ordered Sn0.6Si0.2Ge0.2 in Imm2 was studied in AM05 (remark: doubtful: it includes the strain energy of another functional's geometry), where its mixing enthalpy with respect to Imm2 Sn3Si2 and Imm2 Sn3Ge2 equals 1.741 meV atom⁻¹.
Within AM05, Sn6SiGe3 in Imm2 (remark: doubtful: it includes the strain energy of another functional's geometry) is found to have a mixing enthalpy with respect to Imm2 Sn3Si2 and Imm2 Sn3Ge2 of -2.255 meV atom⁻¹.